DFT results

TASK predicts that osarsite (OsAsS) has a TASK-calculated energy separation between the lowest direct gap and the fundamental gap of 0.33 eV.
Boltzmann equation in r²SCAN+rVV10 predicts that CaV2O6 (#12) has a relative coherence contribution to the lattice thermal conductivity at 300 K (BTE, r2SCAN) of 13.30 %, a κ_L anisotropy (max/min) at 300 K from the r²SCAN phonon BTE of 3.40, a lowest principal lattice thermal conductivity at 300 K from the phonon Boltzmann equation with r2SCAN force constants of 1.75 W/(m K), an average relative linewidth ⟨Γ/ω⟩ at 300 K from the r2SCAN phonon Boltzmann equation of 4.47 % and an average lattice thermal conductivity at 300 K (r2SCAN+rVV10) of 3.59 W/(m K).
linear response in r²SCAN predicts that YPd2Al3 (#191) has an electron-phonon coupling constant λ of 0.41.
r²SCAN with the coupling to phonons predicts that YNiC (#131) has a γ (r2SCAN) of 2.90 mJ/(mol K²).
r²SCAN gives TlPr3O6 (#36) a D_calc of 7.41 g/cm³ and an E_hull (compound itself excluded from the hull) of -24 meV atom⁻¹.
Boltzmann equation in PET-OMat, on a structure that the potential relaxed and DFT didn't predicts that NaGd2Se3 (#71) (temperature: 300) has a mode-averaged relative phonon linewidth ⟨Γ/ω⟩ (MLFF + BTE, 300 K) of 2.02 %, a MLIP-BTE fraction of phonon thermal conductivity arising from intermode tunneling at 300 K of 1.29 %, a Γ_4ph/Γ_total of heat-carrying modes (300 K, BTE, ML potential) of 10.4 % and a phonon mean free path at which the normalized cumulative κ_L reaches 0.5 (BTE with an MLFF, T = 300 K) of 63.1 nm.
Boltzmann equation in r²SCAN+rVV10 gives BiScTe3 (R3m) a relative coherence contribution to the lattice thermal conductivity at 300 K (BTE, r2SCAN) of 2.15 %, a κ_L anisotropy (max/min) at 300 K from the r²SCAN phonon BTE of 3.11, a lowest principal lattice thermal conductivity at 300 K from the phonon Boltzmann equation with r2SCAN force constants of 0.97 W/(m K), an average relative linewidth ⟨Γ/ω⟩ at 300 K from the r2SCAN phonon Boltzmann equation of 1.80 % and an orientation-averaged phonon thermal conductivity at 300 K from r²SCAN Boltzmann transport calculations of 2.34 W/(m K).
HSE06 gives Sr6Y2Al4O15 (#5) a calculated E_gap of 5.72 eV.
r²SCAN+rVV10 gives the (010) surface of Mg2HgSe3 (Cc) an IP of 6.32 eV.
r²SCAN+rVV10 predicts that ordered AgTe0.5S1.5 (#9) has a D_calc of 5.39 g/cm³, an E_hull (compound itself excluded from the hull) of -5 meV atom⁻¹ and a cohesive energy (E_coh) of 3.10 eV/atom.
r²SCAN gives Nd2RuC4 (#72) a second-highest principal plasma energy divided by the highest of 0.51, a fraction of incident solar radiation absorbed by a flat surface of 57 %, a T_vis (daylight, 10 nm thick film) of 33 %, a plasmonic quality factor −ε_1/ε_2 at 633 nm of 0.00, a reflectance R at λ = 633 nm of 42 % and a reflectance contrast between polarisations at 633 nm of 5 points.
r²SCAN with independent particles and HSE06's gap, where absorption reaches 1 per μm gives Ag2InGaS4 (I-4) (gap: HSE06, wavelength: 248, thickness: 500) an absorption onset (α = 1 μm⁻¹) of 1.97 eV.
r²SCAN+rVV10 gives the (230) surface of Li3VO4 (Pmn21) an E_surf of 0.68 J/m^2.
r²SCAN gives LuFeC2 (#38) (remark: the magnetic order is undecided) a largest site-resolved magnetic moment of 1.68 μ_B, a saturation magnetic polarisation J_s of 0.43 T, a magnitude of the spin polarisation of the Fermi-level density of states of 54 % and an energy of the lowest non-ferromagnetic order relative to the ferromagnetic state of 4 meV per magnetic atom.
r²SCAN gives pyrite-type NiAs2 a heat of formation of -0.26 eV/atom.
r²SCAN predicts that the ThPt2(112) surface (#139) has a workfunction of 3.81 eV.
r²SCAN predicts that the (010) surface of BaMg2UN4 (Fmm2) has an E_surf of 0.72 J/m^2.
r²SCAN+rVV10 gives CaLa2Sb2 (I4/mmm) a G of 29 GPa and an E-modulus of 73 GPa.
r²SCAN predicts that Cu2PSe3 (#44) has a heat of formation of -0.15 eV/atom.
r²SCAN, Reuss's bound at 300 K gives FeCuAl (#129) a r2SCAN-calculated K_Reuss at 300 K of 133.6 GPa.
GGA-PBEsol predicts that the chalcopyrite ZnGeSb2(103) surface has an E_surf of 0.64 J/m^2.
r²SCAN predicts that SrNi2P2 (Immm) has a D_calc of 5.43 g/cm³, an E_hull (compound itself excluded from the hull) of 8 meV atom⁻¹, a cohesive energy (E_coh) of 4.43 eV/atom and a DOS at E_F of 0.55 per eV per atom.
time-dependent r²SCAN predicts that Eu2RhH6 (#225) has an energy of the dominant peak in the electron energy-loss spectrum from time-dependent DFT of 31.4 eV.
B3LYP gives Y2ScN3 (#164) a calculated min. direct gap of 2.11 eV, a calculated E_g^SOC of 1.48 eV, a D_calc of 5.32 g/cm³ and an E_hull (compound itself excluded from the hull) of 53 meV atom⁻¹.